ωB97M-V//ωB97X-D3(BJ) gives gaseous AgMe (name: methylsilver) a weight of Ag-centered 5s orbitals in the relaxed anion's excess-electron orbital of 61 %, a weight of C-centered 2p orbitals in the relaxed anion's excess-electron orbital of 13 %, a fraction of the relaxed anion's excess-electron orbital outside the occupied free-atom shells of 21 % and an excess-electron orbital RMS radius (optimised anion) of 2.9 Å.